With r2SCAN+rVV10, we obtain for 3.12 cat.% Y + 3.12 cat.% Gd co-doped tetragonal ZrO2 (P42/nmc) with compensating O vacancies on 1.56% of O sites (unstressed, disorder represented by a single Zr30YGdO63 quasirandom cell) (remark: this method missed its lab check) a mean strain-clamped static permittivity, electronic plus ionic of 41.3, a smallest principal component of the clamped static dielectric tensor of 20.9, an intermediate principal static dielectric constant at constant strain of 51.1 and a largest principal static dielectric constant at fixed strain of 51.8.
With GGA-PBEsol, we obtain for Hf0.5Zr0.5O2, tetragonal, S.G. P42/nmc, cation sites 3.12% Sr and 3.12% W (unstressed, disorder represented by a single Hf15Zr15SrWO64 quasirandom cell) (remark: the same calculation in r2SCAN+rVV10 missed its lab check; linear only in small fields) a mean strain-clamped static permittivity, electronic plus ionic of 51.7, a smallest principal component of the clamped static dielectric tensor of 21.9, an intermediate principal static dielectric constant at constant strain of 55.4 and a largest principal static dielectric constant at fixed strain of 77.9.
With DFT-LDA, we obtain for HfO2, tetragonal, S.G. P42/nmc, cation sites 3.12% Si and 3.12% Ce (unstressed, disorder represented by a single Hf30SiCeO64 quasirandom cell) (remark: the same calculation in r2SCAN+rVV10 missed its lab check; the tetragonal cell is distorted, and is tetragonal only on average) a mean strain-clamped static permittivity, electronic plus ionic of 29.5, a smallest principal component of the clamped static dielectric tensor of 19.7, an intermediate principal static dielectric constant at constant strain of 30.6 and a largest principal static dielectric constant at fixed strain of 38.2.
With DFT-LDA, we obtain for Hf0.5Zr0.5O2, tetragonal, S.G. P42/nmc, cation sites 9.38% Sc and 9.38% V (unstressed, disorder represented by a single Hf13Zr13Sc3V3O64 quasirandom cell) (remark: the same calculation in r2SCAN+rVV10 missed its lab check) a mean strain-clamped static permittivity, electronic plus ionic of 37.6, a smallest principal component of the clamped static dielectric tensor of 21.9, an intermediate principal static dielectric constant at constant strain of 40.5 and a largest principal static dielectric constant at fixed strain of 50.3.
With DFT-LDA, we obtain for tetragonal (P42/nmc) Hf0.5Zr0.5O2 with Gd on 12.5% of the cation sites and F on 6.25% of the anion sites (stress-free, one quasi-random Hf14Zr14Gd4O60F4 cell) (remark: the same calculation in r2SCAN+rVV10 missed its lab check) a mean strain-clamped static permittivity, electronic plus ionic of 35.8, a smallest principal component of the clamped static dielectric tensor of 24.1, an intermediate principal static dielectric constant at constant strain of 39.6 and a largest principal static dielectric constant at fixed strain of 43.7.
Calculations on m-phase Hf0.5Zr0.5O2 (P21/c) containing gallium at 3.12% and phosphorus at 3.12% of all cations (unstressed, disorder represented by a single Hf15Zr15GaPO64 quasirandom cell) with GGA-PBEsol yield a mean strain-clamped static permittivity, electronic plus ionic of 19.3, a smallest principal component of the clamped static dielectric tensor of 16.3, an intermediate principal static dielectric constant at constant strain of 19.7 and a largest principal static dielectric constant at fixed strain of 21.8.
Calculations on polar o-Hf0.75Zr0.25O2 with 3.12% of the cations replaced by Ti (unstressed, disorder represented by a single Hf23Zr8TiO64 quasirandom cell) with HSE yield a mean strain-clamped static permittivity, electronic plus ionic of 23.1, an εa at fixed strain (static, long axis) of 20.0, a static relative permittivity εr along the b axis at constant strain of 25.0 and a static dielectric tensor component ε33 at fixed strain, with 3 along the polar axis c of 24.2.
With r2SCAN+rVV10 with PBEsol's Born charges and ε∞, we obtain for oxygen-deficient Sc-doped rutile TiO2 (2 Ti-site Sc and 1 O vacancy in 24 f.u.) (stress-free P1 phase, most stable arrangement tested, ideal rutile frame with a ≤ b, single-domain state at fixed strain and 0 K) (remark: this method missed its lab check; the cell is polar, so this may be a frozen ferroelectric's response; undoped rutile TiO2 comes out much too soft) a Tr(ε_static)/3 of 233, a static relative permittivity along the a axis of 201, a zero-frequency dielectric constant for E ∥ b of 189 and an εc(0) of 309.
Calculations on monoclinic (P21/c) Hf0.25Zr0.75O2 with Mg on 3.12% of the cation sites and compensating vacancies on 1.56% of the O sites (stress-free, one quasi-random Zr24Hf7MgO63 cell) with GGA-PBEsol yield a mean strain-clamped static permittivity, electronic plus ionic of 19.8, a smallest principal component of the clamped static dielectric tensor of 16.4, an intermediate principal static dielectric constant at constant strain of 20.6 and a largest principal static dielectric constant at fixed strain of 22.4.
Calculations on a periodic (110) heterostructure of alternating B1-phase MgO and ZnO layers (1 and 1 cation planes in alternation, σ = 0 cell, space group P4/mmm, pc a ≤ b, monodomain, clamped, 0 K) with DFT-LDA (remark: not checked against measurements; r2SCAN+rVV10 misses the rise in permittivity seen in real (Be,Mg)O films) yield a Tr(ε_static)/3 of 15.2, a zero-frequency relative permittivity along the layer normal of 15.4, a static relative permittivity along the a axis of 15.4, a zero-frequency dielectric constant for E ∥ b of 15.4 and an εc(0) of 14.8.
Calculations on tetragonal (P42/nmc) Hf0.5Zr0.5O2 with Al on 6.25% of the cation sites and P on 6.25% of the cation sites (stress-free, one quasi-random Hf14Zr14Al2P2O64 cell) with GGA-PBEsol (remark: the same calculation in r2SCAN+rVV10 missed its lab check; the tetragonal cell is distorted, and is tetragonal only on average) yield a mean strain-clamped static permittivity, electronic plus ionic of 31.1, a smallest principal component of the clamped static dielectric tensor of 20.8, an intermediate principal static dielectric constant at constant strain of 31.9 and a largest principal static dielectric constant at fixed strain of 40.4.
Calculations on a perovskite CaTiO3 supercell of 8 formula units with 2 Ca replaced by Na and 1 O removed (lowest-energy configuration found, zero stress, space group P1, pseudocubic axes a ≤ b ≤ c, single-domain response at 0 K and constant strain) with r2SCAN+rVV10 with PBEsol's Born charges and ε∞ (remark: this method missed its lab check; the perovskite cell's tilts and polarity may come from its cation order; the cell is polar, so this may be a frozen ferroelectric's response; its force constants are noisier than usual; r2SCAN+rVV10 overestimates undoped CaTiO3's permittivity) yield a Tr(ε_static)/3 of 96.3, a static relative permittivity along the a axis of 88.1, a zero-frequency dielectric constant for E ∥ b of 60.4 and an εc(0) of 140.
With HSE, we obtain for La,Y-codoped m-HfO2 (P21/c), 3.12% La and 3.12% Y per cation site, compensating V_O on 1.56% of O sites (unstressed, disorder represented by a single Hf30LaYO63 quasirandom cell) a mean strain-clamped static permittivity, electronic plus ionic of 17.5, a smallest principal component of the clamped static dielectric tensor of 15.1, an intermediate principal static dielectric constant at constant strain of 18.2 and a largest principal static dielectric constant at fixed strain of 19.2.
Calculations on tetragonal P42/nmc Hf0.5Zr0.5O2 co-doped with Al on 6.25% of cation sites and Cl on 3.12% of anion sites (unstressed, disorder represented by a single Hf15Zr15Al2O62Cl2 quasirandom cell) with r2SCAN+rVV10 (remark: this method missed its lab check; the tetragonal cell is distorted, and is tetragonal only on average; the cell is held, and may deform if free) yield a mean strain-clamped static permittivity, electronic plus ionic of 58.5, a smallest principal component of the clamped static dielectric tensor of 18.4, an intermediate principal static dielectric constant at constant strain of 65.9 and a largest principal static dielectric constant at fixed strain of 91.3.
With r²SCAN, we obtain for Hf0.5Zr0.5O2, tetragonal, S.G. P42/nmc, cation sites 9.38% La and 9.38% V (unstressed, disorder represented by a single Hf13Zr13La3V3O64 quasirandom cell) (remark: the same calculation in r2SCAN+rVV10 missed its lab check; the tetragonal cell is distorted, and is tetragonal only on average) a mean strain-clamped static permittivity, electronic plus ionic of 36.2, a smallest principal component of the clamped static dielectric tensor of 25.6, an intermediate principal static dielectric constant at constant strain of 37.4 and a largest principal static dielectric constant at fixed strain of 45.6.
With r2SCAN+rVV10 with PBEsol's Born charges and ε∞, we obtain for a (001) superlattice composed of the perovskites SrTiO3 and LaScO3 (stacking 1/1, all stresses relaxed, Pc structure, pc axes a ≤ b, single-domain state at 0 K, cell shape and size fixed) (remark: this method missed its lab check; the cell is polar, so this may be a frozen ferroelectric's response; omits the quantum motion that keeps real SrTiO3 non-polar) a Tr(ε_static)/3 of 45.5, a zero-frequency relative permittivity along the layer normal of 36.7, a static relative permittivity along the a axis of 50.0, a zero-frequency dielectric constant for E ∥ b of 50.0 and an εc(0) of 36.7.
Calculations on perovskite KNbO3 ((110) film at 0% biaxial strain, space group R3m, pseudocubic axes a ≤ b, single domain at 0 K and fixed strain) with DFT-LDA (remark: the same calculation in r2SCAN+rVV10 missed its lab check; the cell is polar, so this may be a frozen ferroelectric's response; one mode may be slightly unstable) yield a Tr(ε_static)/3 of 74.0, a static relative permittivity along the film normal of 61.2, a static relative permittivity along the a axis of 73.7, a zero-frequency dielectric constant for E ∥ b of 73.7 and an εc(0) of 74.6.
Calculations on Hf0.5Zr0.5O2 (polar orthorhombic Pca2₁) doped with Tm on 12.5% of the cation sublattice and charge-balanced by vacancies on 3.12% of O sites (unstressed, disorder represented by a single Hf14Zr14Tm4O62 quasirandom cell) with r²SCAN yield a mean strain-clamped static permittivity, electronic plus ionic of 24.6, an εa at fixed strain (static, long axis) of 20.6, a static relative permittivity εr along the b axis at constant strain of 24.7 and a static dielectric tensor component ε33 at fixed strain, with 3 along the polar axis c of 28.5.
Calculations on monoclinic (P21/c) Hf0.5Zr0.5O2 with Al on 6.25% of the cation sites, Ti on 3.12% of the cation sites and compensating vacancies on 1.56% of the O sites (stress-free, one quasi-random Zr15Hf14Al2TiO63 cell) with DFT-LDA yield a mean strain-clamped static permittivity, electronic plus ionic of 18.7, a smallest principal component of the clamped static dielectric tensor of 15.4, an intermediate principal static dielectric constant at constant strain of 19.3 and a largest principal static dielectric constant at fixed strain of 21.4.
Calculations on vacancy-compensated Y-doped HfO2 (monoclinic, P21/c) with 12.5% Y on cation sites and 3.12% vacancies on O sites (-2% biaxial strain relative to the polar phase's (001) plane, lowest-energy orientation for this phase, one Hf28Y4O62 SQS cell) with GGA-PBEsol (remark: not checked against measurements) yield a mean strain-clamped static permittivity, electronic plus ionic of 17.2, a static κ normal to the film at fixed strain, long axis out-of-plane, 2-fold axis in-plane of 15.5, an average high-frequency dielectric constant ε∞ of 4.85, a smallest principal component of the clamped static dielectric tensor of 15.2, an intermediate principal static dielectric constant at constant strain of 17.8 and a largest principal static dielectric constant at fixed strain of 18.8.
Calculations on polar orthorhombic (Pca21) ZrO2 with Ho on 6.25% of the cation sites and compensating vacancies on 1.56% of the O sites (stress-free, one quasi-random Zr30Ho2O63 cell) with r²SCAN yield a mean strain-clamped static permittivity, electronic plus ionic of 26.0, an εa at fixed strain (static, long axis) of 21.7, a static relative permittivity εr along the b axis at constant strain of 27.4 and a static dielectric tensor component ε33 at fixed strain, with 3 along the polar axis c of 29.0.
Calculations on Pca2_1 ZrO2:(La,Sc) with 6.25% La and 6.25% Sc on the cation sublattice and 3.12% charge-compensating V_O on the O sublattice (unstressed, disorder represented by a single Zr28La2Sc2O62 quasirandom cell) with HSE (remark: a more distorted form of the stress-free polar phase is lower) yield a mean strain-clamped static permittivity, electronic plus ionic of 25.9, an εa at fixed strain (static, long axis) of 21.9, a static relative permittivity εr along the b axis at constant strain of 26.0 and a static dielectric tensor component ε33 at fixed strain, with 3 along the polar axis c of 29.8.
With r2SCAN+rVV10 with PBEsol's Born charges and ε∞, we obtain for Ca-doped Sr5Ti4O13 (Ruddlesden-Popper phase, 4 Sr replaced per 2 formula units) (lowest-energy arrangement found, stress-free, space group C2221, axes of the ideal Ruddlesden-Popper cell with a ≤ b, single domain at 0 K, clamped strain) (remark: this method missed its lab check; functionals disagree over twofold along one direction) a Tr(ε_static)/3 of 198, a static relative permittivity along the a axis of 272, a zero-frequency dielectric constant for E ∥ b of 272 and an εc(0) of 49.8.